Simulation summary

crystal & case & theory & remark & result \\
\hline
the reaction SiH4* → SiH3* + H* on Ir(211) precovered with 1.6 acac per nm² & 1.82 nm² cell, acac: acetylacetonate & harmonic transition-state theory on optB88-vdW//rev-vdW-DF2 & the same calculation in rev-vdW-DF2 missed its lab check on clean surfaces' barriers; a bond is so stretched that an adsorbate may be little more than its pieces; the layer rearranges into a higher form than its reference, and a lower one may exist; an adsorbed state may be short-lived; the layer has a lower arrangement that the search missed; counts from the reactant's rearranged layer; the search may have missed a lower arrangement of the layer; the saddle is mainly another motion than the bond's breaking; further bonds break past the saddle & 300 °C reverse rate constant per site at unit coverages, log10(k/s⁻¹) -13.0 \\
the reaction SiHCl3* → SiCl3* + H* on Sc/Si-terminated ScSi(010) (axes c < a < b) & - & harmonic transition-state theory on optB88-vdW//rev-vdW-DF2 & the same calculation in rev-vdW-DF2 missed its lab check on barriers; the path may rise further; it probably has a faster way to split; only an estimate, as no saddle converged; a reactant or product has no intact minimum; further bonds break past the saddle & 300 °C reverse rate constant per site at unit coverages, log10(k/s⁻¹) 13.1 \\
the reaction Cu(hfac)(cod)* → Cu(CF3C(O)CC(CF3)O)(cod)* + H* on Al/Cu-terminated η2-CuAl(001) (axes b < c < a) & cod: 1,5-cyclooctadiene, hfac: hexafluoroacetylacetonate & harmonic transition-state theory on r2SCAN+rVV10//rev-vdW-DF2 & the same calculation in rev-vdW-DF2 missed its lab check on barriers; it probably has a faster way to split & 300 °C reverse rate constant per site at unit coverages, log10(k/s⁻¹) -0.3; log10 of the reaction probability per gas-surface collision at 300 °C 0.0 \\
Si₃H₈(ads) → SiH₃SiH₂SiH₂(ads) + H(ads) on NbSi₂(101̄2) (Si termination, Nb precoverage 16.9 nm⁻²) & 1.53 nm² of surface per periodic cell & harmonic transition-state theory on rev-vdW-DF2 & this method missed its lab check on clean surfaces' barriers; the surface itself rearranges; the layer rearranges into a lower form than its reference; an adsorbed state may be short-lived; the layer is metastable; no saddle, as the path falls straight to the products; may be too fast, as any rise to the separated fragments isn't counted; a reactant or product has no intact minimum; further bonds break past the saddle & 300 °C reverse rate constant per site at unit coverages, log10(k/s⁻¹) -9.5 \\
elementary step *WO₂Cl₂ + *Si(CH₃)₃ → *WO₂Cl + *SiCl(CH₃)₃ on the W(110) surface & - & harmonic transition-state theory on r2SCAN+rVV10//rev-vdW-DF2 & the same calculation in rev-vdW-DF2 missed its lab check on barriers; an earlier saddle may be higher & 300 °C reverse rate constant per site at unit coverages, log10(k/s⁻¹) 4.4 \\
the reaction Rh(EtCp)(cod)* + O* → Rh(cyclo[C(CHCH3)CHCHCHCH])(cod)* + OH* on Rh(211) & cod: 1,5-cyclooctadiene & harmonic transition-state theory on optB88-vdW//rev-vdW-DF2 & the same calculation in rev-vdW-DF2 missed its lab check on barriers; a bond is so stretched that an adsorbate may be little more than its pieces; an adsorbate's ring lies on the surface, and has nearly left its metal; the barrier may be far too high, as the path may not begin at the reactant's lowest pose & 300 °C reverse rate constant per site at unit coverages, log10(k/s⁻¹) -10.2 \\
the reaction Si2H6* + Cl* → SiH3SiH2* + HCl* on Si-terminated PtSi(011) (axes b < a < c) precovered with 6.3 Cl per nm² & 1.58 nm² cell & harmonic transition-state theory on RPBE//rev-vdW-DF2 & the barrier may be too high, as the path starts above the reactants' lowest state; the surface itself rearranges; the layer rearranges into a higher form than its reference, and a lower one may exist & 300 °C reverse rate constant per site at unit coverages, log10(k/s⁻¹) -2.4 \\
the reaction SiHCl3* → SiHCl2* + Cl* on Co/Si-terminated CoSi(100) precovered with 2.6 acac per nm² & 1.56 nm² cell, acac: acetylacetonate & harmonic transition-state theory on RPBE//rev-vdW-DF2 & a lower path may have been missed; DFT didn't follow the whole path & 300 °C reverse rate constant per site at unit coverages, log10(k/s⁻¹) -5.8; log10 γ (reaction probability per gas-phase collision with the surface, no blocking by the layer, 300 °C) -23.8 \\
reaction Si₂H₆* + F* → SiH₃SiH₂* + HF* on Mo(321) precovered with 10.8 F per nm² & 1.11 nm² of surface per periodic cell & harmonic transition-state theory on r2SCAN+rVV10//rev-vdW-DF2 & the same calculation in rev-vdW-DF2 missed its lab check on clean surfaces' barriers; an adsorbed state may be short-lived; the barrier may be far too high, as the path may not begin at the reactant's lowest pose & 300 °C reverse rate constant per site at unit coverages, log10(k/s⁻¹) -0.6 \\
elementary step Mo(NH)F* + H* → Mo(NH)* + HF* on β-Mo₂N(001) with mixed Mo/N termination & - & harmonic transition-state theory on r2SCAN+rVV10//rev-vdW-DF2 & the same calculation in rev-vdW-DF2 missed its lab check on barriers; the program warned about an electronic state & 300 °C reverse rate constant per site at unit coverages, log10(k/s⁻¹) 11.2 \\
Si₃H₈(a) → SiH₃SiH₂(a) + SiH₃(a) on Si-terminated NiSi₂(111) with 5.2 adsorbed CH₂CHCH₂ per nm² & 1.15 nm² of surface per periodic cell & harmonic transition-state theory on optB88-vdW//rev-vdW-DF2 & the same calculation in rev-vdW-DF2 missed its lab check on clean surfaces' barriers; the surface itself rearranges; the layer rearranges into a higher form than its reference, and a lower one may exist; the layer has a lower arrangement that the search missed; the search may have missed a lower arrangement of the layer; no saddle, and the path may rise further & 300 °C reverse rate constant per site at unit coverages, log10(k/s⁻¹) -4.2 \\
elementary step AlH(CH₃)₂* → AlH(CH₃)* + CH₃* over the Al termination of Al₃Ta(110) in the presence of preadsorbed iodine (5.7 atoms/nm²) & 1.4 nm² of surface per periodic cell & harmonic transition-state theory on r2SCAN+rVV10//rev-vdW-DF2 & the same calculation in rev-vdW-DF2 missed its lab check on clean surfaces' barriers; the layer rearranges into a higher form than its reference, and a lower one may exist; an adsorbed state may be short-lived; only an estimate, as no saddle converged; further bonds break past the saddle & 300 °C reverse rate constant per site at unit coverages, log10(k/s⁻¹) 12.3 \\
the reaction Ni(dmap)* → Ni* + dmap* on Al/Ni-terminated NiAl(110) precovered with 5.3 Al(CH3) per nm² & 0.94 nm² cell, dmap: 1-dimethylamino-2-propoxide & harmonic transition-state theory on r2SCAN+rVV10//rev-vdW-DF2 & the same calculation in rev-vdW-DF2 missed its lab check on clean surfaces' barriers; an adsorbed state may be short-lived; the saddle has no imaginary mode on a rigid slab; a lower path may have been missed; DFT didn't follow the whole path & 300 °C reverse rate constant per site at unit coverages, log10(k/s⁻¹) 1.1 \\
the reaction CHN(CH)CHCHN* → CHN(C)CHCHN* + H* on Co/Si-terminated CoSi2(110) & - & harmonic transition-state theory on RPBE//rev-vdW-DF2 & the surface itself rearranges & 300 °C reverse rate constant per site at unit coverages, log10(k/s⁻¹) 9.8 \\
CH₃OH* → CH₃* + OH* on C₂H₅-precovered Ru(101̄5) (5.9 C₂H₅/nm²) & 1.35 nm² of surface per periodic cell & harmonic transition-state theory on optB88-vdW//rev-vdW-DF2 & the same calculation in rev-vdW-DF2 missed its lab check on clean surfaces' barriers; the layer rearranges into a higher form than its reference, and a lower one may exist; the layer rearranges into a lower form than its reference; the layer has a lower arrangement that the search missed; the search may have missed a lower arrangement of the layer & 300 °C reverse rate constant per site at unit coverages, log10(k/s⁻¹) -4.4 \\
reaction TaCp2* → Ta(cyclo[CCHCHCHCH])(Cp)* + H* on N-terminated ε-TaN(10-11) & - & harmonic transition-state theory on r2SCAN+rVV10//rev-vdW-DF2 & the same calculation in rev-vdW-DF2 missed its lab check on barriers; an adsorbate's ring lies on the surface, and has nearly left its metal; the barrier may be too low, as DFT didn't follow the whole path; the barrier may be far too high, as the path may not begin at the reactant's lowest pose & 300 °C reverse rate constant per site at unit coverages, log10(k/s⁻¹) -2.5 \\